Crystal & Symmetry & System & Functional & Remark & Result \\
\hline
Mg2ZnSiO5 & No. 67 & - & PBE & - & mean distance from Mg to its 5 nearest neighbours 2.095 Å \\
MoIr(11-20) & No. 187 & film thickness 6.9 Å & PBEsol & - & work function 4.44 eV \\
HfSiN2O & Cm & - & PBE & - & electron effective mass 1.14 m_e \\
orthorhombic MgGeN2 & Pna21 & (100) surface, 5.5 Å film & PBE & - & ionization potential 4.89 eV \\
SnGeO4(100) & No. 65 & film thickness 12.9 Å & PBEsol & - & surface energy 1.16 J/m2 \\
Zr3CN & R32 & neutral C vacancy, 30-atom cell, from the pure elements & SevenNet-0 (machine-learned potential) & - & formation energy 1.41 eV \\
In4Te2SeS & - & free-standing 2D crystal & r2SCAN & doubtful: it includes the strain energy of another functional's geometry & energy of mixing from In2TeSe and In2TeS as such sheets -0.458 meV/atom \\
MoSeTe & No. 31 & free-standing 2D crystal, 3-layer-thick film & r2SCAN & doubtful & work function 4.40 eV \\
MoW3Ge4Si4 & No. 107 & - & WC & - & density of states within about 0.4 eV of the Fermi level 0.188 states/eV per atom \\
Li2ZrTeO6 & No. 146 & substitutional Nb on the Te site (NbTe), 1 of 4 replaced & PBE & - & net spin moment of the cell 0.999 μB; largest spin moment on one atom 0.131 μB \\
LiMg7 & P-6m2 & (11-20) surface, 6.3 Å film & MACE-MPA-0 (machine-learned potential) & - & surface energy 0.68 J/m2 \\
Zn2SeS & No. 156 & substitutional Fe on the Zn site (FeZn) (next to 3 S and 1 Se), 1 of 16 replaced & PBE0 & - & calculated widest gap near the Fermi level 1.447 eV; calculated gap between filled and empty levels 0.000 eV; net spin moment of the cell 4 μB; largest spin moment on one atom 3.478 μB \\
ScSi2TaO8 & No. 119 & substitutional Al on the Si site (AlSi) (site 1 of 2), 25% Al substitution & LDA & doubtful: the moment doesn't fit the electron count, so bands are partly filled on this k-mesh & net spin moment of the cell 0.833 μB; largest spin moment on one atom 0.126 μB \\
Zr2S3Te & P3m1 & neutral Zr vacancy (3-fold site), 24-atom cell & r²SCAN+D3(BJ)-ATM+SOC & doubtful & density of states within about 0.4 eV of the Fermi level 0.364 states/eV per atom \\
Co2IrPtNi4Si8 & No. 6 & - & GFN1-xTB (tight binding) & doubtful: it relaxed to a cell whose proportions differ from the given one's by over 8% & bulk modulus 126 GPa \\
KAg3Se2(110) & No. 12 & film thickness 12.7 Å & PBE & - & ionization potential 4.78 eV \\